| Crystal | Symmetry | System | lab value | Functional | Remark | Result |
|---|---|---|---|---|---|---|
| Mg3Au2In | P4/mmm | - | - | OFR2 | - | volume per atom 18.8 Å³/atom |
| BaCoP₂O₇ | P-1 | - | - | PBEsol+DMFT | - | maximum dynamically screened moment of a d shell in the paramagnetic state 2.897 Bohr magnetons; largest instantaneous d-shell magnetic moment 2.916 Bohr magnetons |
| TaV5C6 | C2/m | (010) surface, 4.4 Å film | - | r2SCAN+D3(BJ) | - | surface energy 3.82 J m-2 |
| Sc₄Ge₂N | I4/mmm | - | - | r2SCAN+SOC | - | density of states within about 0.4 eV of the Fermi energy 0.650 states/eV per atom |
| TiCoAl₅ | P4/mmm | - | - | r²SCAN | - | density of states within about 0.4 eV of the Fermi energy 0.381 states/eV per atom |
| Pd6Cu2Ge | P-62m | (10-10) surface, 12.5 Å film | - | r²SCAN | - | work function Φ 4.72 eV |
| CaSi2O5 | P-1 | Fe substituting for Si (site 5 of 5), 1 in 8 | - | MS1 | doubtful: it includes the strain energy of another functional's geometry | energy of substitution 5.69 eV |
| MgTaRuIr | F-43m | - | - | HSE | - | calculated largest gap near E_F 0.442 eV; calculated energy gap between occupied and unoccupied states 0.442 eV |
| SnSi6 | C2/m | neutral Sn vacancy, 42-atom cell | - | GGA-PBEsol | - | mean outward relaxation of the nearest neighbours around the defect -0.648 angstrom; largest displacement magnitude among host-lattice atoms 0.764 angstrom |
| K₂UO₄ (potassium uranate) | I4/mmm | (0 0 1)-oriented surface, 19.8 Å film | - | LDA+U | - | electron affinity χ 1.13 eV |
| W5Mo | P4/mmm | (110) surface, 8.9 Å film | - | MS0 | doubtful: it includes the strain energy of another functional's geometry | surface energy 3.52 J m-2 |
| NaTlS₃ | Cm | Cl on the S site (Cl_S) (next to 2 S), 1 in 18 | - | LDA | doubtful: it includes the strain energy of another functional's geometry | energy of substitution -0.72 eV |
| L12 CoPt₃ | - | (1 1 1)-oriented surface, 6.6 Å film | - | optB86b-vdW | - | density of states within about 0.2 eV of the Fermi energy 1.602 states/eV per atom; spin polarization P close to the Fermi level -50.91 %; largest atomic spin magnetic moment 2.043 Bohr magnetons |
| MnWIr₆ | P-6m2 | - | - | HSE | not the ground state | net spin moment 0.40 Bohr magnetons per atom |
| Mg₄ZnS₄Te | Cm | - | - | HLE17 | - | hole conductivity effective mass (directional harmonic mean) 0.409 m₀ |
| Ba₂SrMnS₄O₂ | I4/mmm | - | - | HSE | - | largest atomic spin magnetic moment 2.579 Bohr magnetons |
| NbRh2Pt | P4/mmm | - | - | r2SCAN+SOC | - | density of states within about 0.4 eV of the Fermi energy 0.560 states/eV per atom |
| Ag₉Ga₂Sn₁₆ | I4mm | middle pair | - | r2SCAN+SOC | - | density of states within about 0.4 eV of the Fermi energy 0.378 states/eV per atom |
| Sc4Sb3Se | Cmmm | Nb substituting for Sb (site 1 of 2), 1 in 12 | - | PET-MAD-S 1.6 (machine-learned potential) | - | energy of substitution 4.61 eV |
| PdTl2Br2Cl4 | I4/mmm | (100) surface, 10.4 Å film | - | HSE | - | electron affinity χ 5.77 eV |
| Ag₅Cu₃ | Pmm2 | Au on the Ag site (Au_Ag) (next to 7 Ag and 6 Cu), 1 in 20 | - | LDA | doubtful: it includes the strain energy of another functional's geometry | energy of substitution -0.32 eV |
| CoPdNi2 | P4/mmm | - | - | HSE | - | calculated E_gap 0.00 eV |
| ZnAl₂Se₄ (zinc aluminum selenide) | I-42m | (1 0 1)-oriented surface, 9.7 Å film | bulk ZnAl2Se4 (I-4): band gap = 3.5 eV (single crystal, 298 K) | HSE | - | calculated E_gap 3.02 eV |
| Sr2Nb2O7 | C2/m | neutral Nb vacancy, 33-atom cell, from the pure elements | - | HSE | - | defect formation enthalpy ΔH_f 13.87 eV |